Computed values

Cu2TlSe2 (space group I4/mmm); LDA; density of electronic states g(E) within roughly 0.4 eV on either side of the Fermi level: 0.485 states/eV per atom
Ni4AgCuSn2 (space group R-3m), substitutional Mn impurity at the Ni site (MnNi) (next to 3 Ag, 1 Cu, 6 Ni and 4 Sn), 6.25% Mn doping; PBE; density of electronic states g(E) within roughly 0.4 eV on either side of the Fermi level: 0.587 states/eV per atom; electron spin polarization in an energy window around EF: -7.78 %; total magnetic moment per cell: 3.67 Bohr magnetons; largest atomic spin magnetic moment: 3.439 Bohr magnetons
strontium digallide (space group P6/mmm); vdW-DF2; density of electronic states g(E) within roughly 0.4 eV on either side of the Fermi level: 0.430 states/eV per atom
ZrTiNb (space group P-6m2); LDA; density of electronic states g(E) within roughly 0.4 eV on either side of the Fermi level: 1.461 states/eV per atom
damiaoite (PtIn2); r²SCAN; density of electronic states g(E) within roughly 0.4 eV on either side of the Fermi level: 0.404 states/eV per atom
Si8Ge3C3Sn2 (space group P3m1); LDA; density of electronic states g(E) within roughly 0.4 eV on either side of the Fermi level: 0.212 states/eV per atom
L10 MnGa, neutral vacant Mn site (VMn), 32-atom host supercell; vdW-DF-C09; density of electronic states g(E) within roughly 0.4 eV on either side of the Fermi level: 0.557 states/eV per atom; electron spin polarization in an energy window around EF: -25.64 %; total magnetic moment per cell: 35.76 Bohr magnetons; largest atomic spin magnetic moment: 2.579 Bohr magnetons
MoVS4 (space group P-6m2), substitutional Te impurity at the S site (Te_S) (next to 3 Mo), 1 of 16 replaced; PBE+D3(BJ); density of electronic states g(E) within roughly 0.4 eV on either side of the Fermi level: 0.340 states/eV per atom; electron spin polarization in an energy window around EF: -22.00 %; total magnetic moment per cell: 2.838 Bohr magnetons; largest atomic spin magnetic moment: 0.599 Bohr magnetons
C16 Zr2Ni; r²SCAN; density of electronic states g(E) within roughly 0.4 eV on either side of the Fermi level: 1.049 states/eV per atom
HgBa2CuO4 (space group P4/mmm), substitutional Bi impurity at the Cu site (BiCu), 1 of 4 replaced; LDA (remark: doubtful); density of electronic states g(E) within roughly 0.4 eV on either side of the Fermi level: 0.223 states/eV per atom
TiNbAlC (space group P-3m1), substitutional Zn impurity at the Al site (ZnAl), 12.5% Zn doping; PBEsol; density of electronic states g(E) within roughly 0.4 eV on either side of the Fermi level: 0.371 states/eV per atom
NbMoS4, 2D sheet, -1% in-plane biaxial strain; rSCAN (remark: doubtful); density of electronic states g(E) within roughly 0.4 eV on either side of the Fermi level: 0.445 states/eV per atom